DFT results

We ran DFT (PBEsol) on CaLa2Ir (R-3m) and found that its frequency of the lowest Γ-point optical mode (negative values denote imaginary frequencies) is 50.69 1/cm.
We ran PET-OMat-S (machine-learned potential) on CaIr2RhAl4 (R-3m) and found that its frequency of the lowest Γ-point optical mode (negative values denote imaginary frequencies) is 83.22 1/cm.
When PbSnSSe (Cm) is calculated with PET-OMat-S (machine-learned potential), the frequency of the lowest Γ-point optical mode (negative values denote imaginary frequencies) is 34.07 1/cm.
We ran DFT (PBEsol) on W2Mo2Co (Cm) and found that its frequency of the lowest Γ-point optical mode (negative values denote imaginary frequencies) is 134.6 1/cm.
We ran DFT (PBEsol) on Nb6Mo5Rh (Immm) and found that its frequency of the lowest Γ-point optical mode (negative values denote imaginary frequencies) is 133.5 1/cm.
We ran DFT (PBEsol) on NiAuSnSb (P3m1) and found that its frequency of the lowest Γ-point optical mode (negative values denote imaginary frequencies) is 78.15 1/cm.
When Cd2Hg3S3Se2 (Imm2) is calculated with PET-MAD-S 1.6 (machine-learned potential), the frequency of the lowest Γ-point optical mode (negative values denote imaginary frequencies) is 21.36 1/cm.
When Fe2PdNi (I4/mmm) is calculated with MACE-MPA-0 (machine-learned potential), the frequency of the lowest Γ-point optical mode (negative values denote imaginary frequencies) is 143.8 1/cm.
We ran DFT (PBEsol) on LaY5As6 (C2/m) and found that its frequency of the lowest Γ-point optical mode (negative values denote imaginary frequencies) is 102.2 1/cm.
When Zn3Al (P4/mmm) is calculated with MACE-MPA-0 (machine-learned potential), the frequency of the lowest Γ-point optical mode (negative values denote imaginary frequencies) is 53.75 1/cm.
We ran PET-MAD-S 1.6 (machine-learned potential) on Ru3ZnSi2 (P4/mmm) and found that its frequency of the lowest Γ-point optical mode (negative values denote imaginary frequencies) is 69.03 1/cm.
We ran DFT (PBEsol) on Ag4CuIn3 (P3m1) and found that its frequency of the lowest Γ-point optical mode (negative values denote imaginary frequencies) is 29.13 1/cm.